Task: estimate the r2SCAN+rVV10 result for the band of the O-H stretch of hydrogen-bonded OH bonded to Si (the lower in wavenumber of 2 such; one mode per cell) at the reacting site before the step O-H* + O-SiCl3* → (O)2SiCl2* + HCl (earlier: SiCl4 binds at O-H and loses Cl as HCl) on a-SiO2 terminated by OH at an areal density of 4.1 nm⁻² (1.5 nm² surface cell) (remark: such values missed their lab check in r2SCAN+rVV10; one small patch, and a learned potential made the glass; rough for a hydrogen-bonded group).
Answer: anharmonic wavenumber (Morse estimate) 3249 cm-1